Calculations on BCl2(ads) → BCl(ads) + Cl(ads) on the Ru(0001) surface with harmonic transition-state theory on r2SCAN+rVV10//rev-vdW-DF2 (remark: the same calculation in rev-vdW-DF2 missed its lab check on barriers) yield a log10 of the rate constant of the forward reaction in s⁻¹ at 200 °C of 12.2, a log10 of the rate constant of the forward reaction in s⁻¹ at 300 °C of 12.2, a log10 of the rate constant of the forward reaction in s⁻¹ at 400 °C of 12.3 and a log10 of the reverse reaction rate per site in s⁻¹ at unit coverages and 300 °C of 2.6.